At the rev-vdW-DF2//r2SCAN+rVV10 level, diamond(111), with one H on each top C atom, after replacing 9.1 H per nm² by Cl (0.88 nm² supercell) (remark: r2SCAN+rVV10 missed its lab check on level shifts) shows a vacuum level shift relative to the unmodified surface, referenced to the electrostatic potential deep in the slab of 2.09 eV.
According to RPBE//r2SCAN+rVV10, initially bare 4H-SiC(11-20), after adsorbing 3.7 HBr per nm² (1.07 nm² cell) (remark: r2SCAN+rVV10 missed its lab check on level shifts) has a vacuum level shift relative to the unmodified surface, referenced to the electrostatic potential deep in the slab of 0.30 eV.
At the HSE06//r2SCAN+rVV10 level, initially bare amorphous Al2O3, after replacing 14.4 O per nm² by S (1.11 nm² cell) (remark: a rebuilt layer, which a real surface needn't reach; one patch of a glass that a learned potential made; the slab may be too thin) shows a vacuum level shift relative to the unmodified surface, referenced to the electrostatic potential deep in the slab of 1.15 eV.
At the RPBE//r2SCAN+rVV10 level, initially bare α-quartz SiO2(0001), closed by siloxane bridges, after replacing 1.4 O per nm² by S (1.44 nm² supercell) shows a vacuum level shift relative to the unmodified surface, referenced to the electrostatic potential deep in the slab of -0.03 eV.